Computed values

We ran rev-vdW-DF2 on solid Sr(C5Me5)2(C4H10O) (C4H10O has SMILES CCOCC) (molecular crystal, space group P212121, 4 formula units per primitive cell, an ordered model of a disordered crystal) (remark: this method missed its lab check on differences between like compounds; this functional's sublimation energies depend on the pseudopotentials) and found that its electronic sublimation energy (no vibrational corrections) is 147.9 kJ/mol, its ΔH_subl at 298 K (est., static energy less 2RT) is 143.0 kJ/mol, its E_coh (relative to isolated molecules at the in-crystal geometry) is 156.5 kJ/mol and its energy change on relaxing an isolated molecule from its crystal geometry is -8.6 kJ/mol. We ran r2SCAN+rVV10//rev-vdW-DF2 on solid Al(C7H13N2)(Me)2 (C7H13N2 has SMILES CN=C(C)C=C(C)[N-]C) (molecular crystal, space group Pmmn, 2 formula units per primitive cell) (remark: the same calculation in rev-vdW-DF2 missed its lab check on differences between like compounds) and found that its electronic sublimation energy (no vibrational corrections) is 108.1 kJ/mol and its molar sublimation enthalpy Δ_subH_m(298 K) is 103.0 kJ/mol.